DFT results

At the r²SCAN on HSE06 geometries level, Ir(Hf) in monoclinic hafnium oxide [No. 14] (charge 0, spin 1/2, about C1 symmetry, nucleus: O with 3 Hf at 2.08 to 2.13 Å, 2.67 Å from the atom with the most spin) (remark: in a test radical the isotropic part was over 25% off the all-electron value) shows an isotropic ¹⁷O hyperfine coupling a of -29.6 MHz and an axial ¹⁷O hyperfine coupling b (A∥ = a + 2b) of -11.5 MHz.

According to HSE06, a nearest-neighbor Mg(Al)–Hf(Al) pair in alpha-alumina (charge -1, spin 1/2, about C3 symmetry, nucleus: O with 3 Al at 1.83 to 1.96 Å and 1 Hf at 2.05 Å, 2.05 Å from the atom with the most spin, mean of 3 alike) has an isotropic ¹⁷O hyperfine coupling a of 1.48 MHz, an axial ¹⁷O hyperfine coupling b (A∥ = a + 2b) of -3.27 MHz, a quadrupole coupling eQVzz/h of ¹⁷O of 2.64 MHz, a field-gradient asymmetry η of 0.87, a net spin on the atom (in its Voronoi cell) of 0.046 electrons and a net p spin on the atom (in its PAW sphere) of 0.007 electrons.